Calculations on SrHgGe [P63mc] with DFT (PBE) yield a formation energy of -0.51 eV/atom.
Calculations on monoclinic TlY3Se5 [P21/m] with r2SCAN+rVV10 yield a formation energy of -1.90 eV/atom.
With DFT (r2SCAN), we obtain for orthorhombic NaH2PO4·H2O [Pna21] a formation energy of -1.68 eV/atom. In the lab, it shows a formation enthalpy of -1.727 eV/atom (298 K).
Calculations on cubic NaLiH3 [Pm-3m] with DFT (r2SCAN) yield a formation energy of 0.11 eV/atom.
Calculations on KAu2Ga2 [Pmmn] with DFT (r2SCAN) yield a formation energy of -0.32 eV/atom.
Calculations on orthorhombic LiVMoO4 [Imma] (spin-paired calculation) with DFT (r2SCAN) yield a formation energy of -2.17 eV/atom.
With DFT (r2SCAN), we obtain for alpha-BaHf(PO4)2 a formation energy of -3.10 eV/atom.
Calculations on orthorhombic NaLi2B2O4F [Ibam] with DFT (r2SCAN) yield a formation energy of -2.59 eV/atom.
With optB86b-vdW, we obtain for rhombohedral Li2ErBiTe4 [R-3m] a formation energy of -0.92 eV/atom.
With DFT (r2SCAN), we obtain for tetragonal HfW2O6 [P42/mnm] (spin-paired calculation) a formation energy of -2.50 eV/atom.
Calculations on tetragonal caesium tetrachloropalladate(II) (Cs2PdCl4) [P4/mmm] with DFT (r2SCAN) yield a formation energy of -1.65 eV/atom.
Calculations on trigonal SrHgPb [P3m1] with DFT (r2SCAN) yield a formation energy of -0.55 eV/atom.
With DFT (r2SCAN), we obtain for Zr2Pd3GaSb [R3m] a formation energy of -0.71 eV/atom.
With DFT (r2SCAN), we obtain for hexagonal Sc6BeSbP [P-6] a formation energy of -0.68 eV/atom.
Calculations on perovskite YRuO3 with DFT (r2SCAN) yield a formation energy of -2.44 eV/atom.
Calculations on Cs2Pt2CrS4 [Cmcm] with DFT (PBE) yield a formation energy of -0.78 eV/atom.